First-principles data

Crystal & Symmetry & Case & Method & Remark & Result \\
\hline
Si–O cleavage reaction Si(OSiH3)(CH3)2–OSiH3 + 2 HF in water (cluster model of low-k OSG) & - & 3 further explicit waters, etchant at 1 mol/L, its parts already together, an alternative to the lowest path found, associative path & r²SCAN-D4/SMD//B3LYP-D4 & this method missed its lab check & Gibbs energy barrier at 25 °C (largest rise from the reactants or any minimum reached first) 76.2 kJ/mol \\
isolated slab of 6 cation layers cleaved from bulk rutile TiO2 (P42/mnm) along the (101) plane & - & 2×1 cell, with 1 × (3 O replaced by 2 N) on each face per 50 Å² cell & one-shot HSE06 on r²SCAN+rVV10 orbitals and geometries & not checked against measurements; one-shot gaps come out too wide in this compound; the k-mesh can miss a band edge & electron affinity (from the bulk band edge, mean of both faces) 4.28 eV \\
GaN & P63mc & Be substituting for Ga at an undissociated basal screw dislocation, Burgers vector 1/3⟨11-20⟩, line along ⟨11-20⟩, core structure: shuffle set, in the middle of a six-membered ring, one defect per 12.7 Å of line & HSE06 on r²SCAN geometries & the same calculation in r2SCAN missed its lab check in Si & binding energy to the dislocation (positive if they attract, Fermi level 0.16 eV above the valence band) 1.54 eV; binding energy to the dislocation (positive if they attract, Fermi level 2.98 eV above the valence band) 0.78 eV \\
an antiparallel bilayer of GaSe-type InS on ZrSe2 in AbC AccA stacking & - & sites lettered from the bottom, anions in capitals, strained to a common lattice & rev-vdW-DF2 & not checked against measurements; sensitive to the choice of valence shells & interlayer spacing between the facing atomic planes 2.997 Å \\
wet-etch reaction in which aqueous F⁻ breaks the Si-Si bond of silicon modeled as a Si(SiH3)(OH)2-SiH3 cluster & - & no further explicit waters, etchant at 1 mol/L, associative path & ωB97M-V/SMD//B3LYP-D4 & this method missed its lab check; the change with temperature is unreliable; with so few waters the barrier may be far off & Gibbs energy barrier at 80 °C (largest rise from the reactants or any minimum reached first) 15.3 kJ/mol; log10 of the Eyring rate per bond in s⁻¹ (80 °C, 1 mol/L of etchant) 10.6 \\
reaction Ru(hfac)2(CO)2* → Ru(hfac)2(CO)* + CO* on Ru(0001) precovered with 13.2 Al per nm² & - & 1.59 nm² cell, hfac: hexafluoroacetylacetonate & harmonic transition-state theory on RPBE//rev-vdW-DF2 & the surface itself rearranges; the search may have missed a lower arrangement of the layer; may be too fast, as any rise to the separated fragments isn't counted & log10 of the reaction probability per collision from the gas (300 °C) -12.1 \\
aqueous Si-O scission with OH⁻ as the etching species (Si(OSiH3)F2-OSiH3 cluster for SiO2) & - & no further explicit waters, etchant at 1 mol/L, associative path & ωB97M-V/SMD//B3LYP-D4 & this method missed its lab check; with so few waters the separated reactants lie too high, so the etchant seems too reactive & electronic energy of the reactant complex relative to the separated reactants -14.2 kJ/mol; electronic energy of the first transition state relative to the separated reactants (Si-O forms) 2.5 kJ/mol; electronic energy of the intermediate relative to the separated reactants (adduct) -163.4 kJ/mol; electronic energy of the second transition state relative to the separated reactants (Si-O breaks and H transfer) -86.5 kJ/mol; electronic energy of the product complex relative to the separated reactants -116.1 kJ/mol \\
shorted metal-insulator-metal capacitor with WSi2(110) electrodes and a wurtzite AlN(0001) dielectric & - & 8 cation planes thick, tetragonal WSi2 strained to fit the film, abrupt single-domain model, polarized from bottom to top, with one N moved from the film's outermost layer into the electrode at the top interface, one per 75 Å², neutral cell, planes counted from the interface that the polarization points away from & r²SCAN+rVV10 & not checked against measurements; an electrode reconstructed & defect-induced band shift relative to the Fermi level in cation plane 1 0.02 eV; defect-induced band shift relative to the Fermi level in cation plane 2 0.01 eV; defect-induced band shift relative to the Fermi level in cation plane 3 -0.01 eV; defect-induced band shift relative to the Fermi level in cation plane 4 -0.02 eV; defect-induced band shift relative to the Fermi level in cation plane 5 -0.04 eV; defect-induced band shift relative to the Fermi level in cation plane 6 -0.06 eV \\
O vacancy with added 2 H near the interface of SiO2 on Si(001) (model 2) & - & 0.2 Å into the amorphous SiO2 from interface 1 & HSE06 hybrid DFT & one site in one model; this method missed its lab check & isotropic Si-29 hyperfine coupling of the atom with the most spin (charge state +1) -223.1 MHz \\
the reaction HfH(cyclo[CCHCHCHCH])CpCl* → HfHCpCl* + cyclo[CCHCHCHCH]* on Hf/N-terminated HfN(100) & - & - & rev-vdW-DF2 & - & Hf-C distance in the transition state (breaking bond) 4.38 Å; magnitude of the transition state's imaginary frequency (rigid slab) 74 cm-1; net Bader charge on the adsorbate in the transition state -1.68 e; zero-point correction to the forward barrier -0.06 eV \\
one Pb atom on free-standing monolayer 1H-MoSe2 with two neighbouring empty Se columns & - & where it lands, in a periodic sheet of 77 atoms & HSE06+rVV10 on r²SCAN+rVV10 geometries & - & highest filled level relative to the vacuum (on the atom's side) -5.55 eV; lowest empty level relative to the vacuum (on the atom's side) -4.38 eV \\
oxygen interstitial near the heterointerface of an amorphous Al2O3 film on amorphous InGa3Zn2O8 & - & 0.2 Å into the amorphous InGa3Zn2O8 from interface 1, bonded to 1 O at charge +2, bonded to 2 Ga + 2 Zn at charge -2 & HSE06 hybrid DFT & one site in one model; a metastable level; its depth differs with its charge; this method missed its lab check & transition level above valence band of amorphous InGa3Zn2O8 (-1/-2) 1.72 eV; transition level below conduction band of amorphous InGa3Zn2O8 (-1/-2) 1.15 eV; transition level above valence band of amorphous Al2O3 (-1/-2) 1.46 eV; transition level below conduction band of amorphous Al2O3 (-1/-2) 3.98 eV \\
Cu(dmap)2 adsorbed on Al/Cu-terminated θ-CuAl2(101) & - & dmap: 1-dimethylamino-2-propoxide & r²SCAN+rVV10//rev-vdW-DF2 & the same calculation in rev-vdW-DF2 missed its lab check; a bond is so stretched that an adsorbate may be little more than its pieces; some starts fell apart, so it may be short-lived & adsorption energy (negative if bound) -4.27 eV; formation energy (against Cu(s), CH4(g), H2O(g), NH3(g) and H2(g)) 7.26 eV \\
protolytic elimination of HF from GaClF2 + HCl to form GaCl2F in the gas phase & - & - & ωB97X-D3(BJ) & - & activation entropy at 298 K and 1 bar (from separated reactants, singlet path) -139.1 J/(mol K); zero-point contribution to the activation enthalpy (from separated reactants, singlet path) 1.4 kJ/mol \\
bare Cu(100) & - & ordered monolayer of the sulfonic acid C12H26O3S (R-SO3H → RSO3* + ½ H2, R = dodecyl) & BEEF-vdW on rev-vdW-DF2 geometries & not checked against measurements; a small difference, which magnifies errors & reaction energy per added molecule (on going from 4.51 to 5.26 per nm², negative if favourable) 0.9 eV \\
PtAl2 & Fm-3m & phosphorus trapped by the aluminum vacancy, P next to 4 Pt and 6 Al & PBEsol on rescaled r²SCAN geometries & not checked against measurements; the lowest interstitial has a host atom off its site, which may take a high barrier to reach; in the undisturbed crystal it would dissolve less, bind to vacancies much more strongly and perhaps move faster & binding energy of interstitial P to the vacancy (positive if they attract, without zero-point energy) 1.61 eV; binding energy of interstitial P to the vacancy (positive if they attract, with zero-point energy from r2SCAN) 1.61 eV \\
otherwise H-covered Ge(001)-2×1 & - & reaction PHC(CH3)3* → PH2* + CH2C(CH3)2(g) (β-hydride elimination; the group's β H atom goes to the P atom that bore the alkyl) at the two atoms of one dimer (Ge-PHC(CH3)3 and Ge-H), 2.56 nm² cell & rev-vdW-DF2//r²SCAN+rVV10 & not checked against measurements & reaction energy (to the separated products) 1.12 eV; reaction energy (to the adsorbed products, before desorption) 0.95 eV; desorption energy of the gaseous product 0.17 eV \\
bare diamond(100), with symmetric dimers (2×1) & - & surface C atom (bonded to 3 C, and to O of the adsorbate; 0.1 Å above the adsorbate-free surface's top heavy atom; one of 2 alike) beside reacted acetic acid (split into C2H3O2 (on C) and H (on C)), coverage 0.99 per nm² & r²SCAN ΔSCF on r²SCAN+rVV10 geometries & other products may be lower & core-level C 1s binding energy (from the vacuum level of the adsorbate-free surface, calibrated to one measured line) 291.66 eV; core-level C 1s binding-energy shift (relative to the substrate's own line) 0.71 eV; initial-state part of the C 1s shift (relative to the substrate's own line) 0.65 eV; final-state (screening) part of the C 1s shift (relative to the substrate's own line) 0.06 eV \\
monoclinic ZrO2 & - & Nb_Zr center, charge 0, spin 1/2, about C1 symmetry, nucleus: Zr with 7 O at 2.04 to 2.28 Å, 3.32 Å from the atom with the most spin & DD-PBE0 on HSE06 geometries & - & net spin on the atom (in its Voronoi cell) 0.001 electrons \\
non-crystalline Al2O3 layer over a non-crystalline InGaZn4O7 underlayer & - & O atom (bonded to 1 Zn at 2.04 Å and 2 In at 2.11 to 2.16 Å; 2.8 Å from the defect's centre; 2.6 Å into the amorphous InGaZn4O7 from the interface) at interstitial O (charge -2; 2.2 Å into the amorphous InGaZn4O7 from the interface) in a stack & PBEsol ΔSCF on HSE06 geometries & atoms' shifts narrowly missed their lab check; one small model of the interface; includes a wider rearrangement of the stack & core-level O 1s binding-energy shift (relative to the mean line inside the amorphous InGaZn4O7 without the defect) -1.02 eV; initial-state part of the O 1s shift (relative to the mean line inside the amorphous InGaZn4O7 without the defect) -0.96 eV; final-state (screening) part of the O 1s shift (relative to the mean line inside the amorphous InGaZn4O7 without the defect) -0.06 eV \\
amorphous In-Ga-Zn oxide (In:Ga:Zn = 5:1:6) & - & In atom (bonded to 6 O; 3.31 Å from the defect) at an O vacancy (charge +2; the missing O was bonded to 3 In; nearest metals In at 2.1 Å, In at 2.3 Å, In at 2.4 Å, In at 3.0 Å and In at 3.2 Å) & HSE06 on r²SCAN geometries & such values missed their lab check, which had only other elements; a learned potential made the glass & quadrupole coupling C_Q of ¹¹⁵In 179 MHz \\
HfAl2O5 in non-crystalline form & - & reaction Hf-O + H2 → Hf-H + H-O of one molecule with one Hf-O bond, at one 2.07 Å bond picked for a low product, with the attacked Hf bonded to 7 O, and the leaving O to 2 Al and 1 Hf at angles of 103° and 104° to the bond & r²SCAN on r²SCAN+rVV10 geometries & not checked against measurements; a learned potential made the glass; the search is unsure in glasses with a metal & energy of the molecule beside the bond before it reacts (relative to the free gas and the empty glass) 0.66 eV \\
otherwise clean (10-10)-oriented Al0.25Ga0.75N surface & - & reaction NH3(g) + CH3* → NH2* + CH4(g) (exchange with a surface group; the molecule's H atom bonds to the surface group's C atom, and the rest of the molecule stays on the surface) at a surface Ga atom, a neighbouring N bears H, 1.29 nm² cell & ωB97M-V//r²SCAN+rVV10 & not checked against measurements; a higher saddle may lie on the way; one random arrangement of the alloy; the barrier may be largely the molecule's release from another site; the saddle covers only a later part of the step; the saddle covers only part of the step & reverse barrier (from the adsorbed products) 0.74 eV \\
gas-phase ion-pair formation e⁻ + TeCl(OSiMe3) → Te(OSiMe3)⁺ + Cl⁻ + e⁻ & - & - & PBE0-D3(BJ)//ωB97X-D3(BJ) & not checked against measurements & thermochemical threshold energy at 0 K 7.04 eV \\